At the HSE06 on r²SCAN geometries level, a Zn atom (bonded to 4 O; 3.15 Å from the defect) at interstitial H (charge +1; as a hydroxyl; nearest metals In at 2.7 Å, Zn at 2.8 Å, In at 2.8 Å, In at 3.1 Å and In at 3.1 Å) in a-InGaZnO4 model prepared by cooling at 270 K/ps (remark: such values missed their lab check; a learned potential made the glass; includes a lasting rearrangement of the glass) shows a zinc-67 quadrupolar coupling C_Q of 16.9 MHz.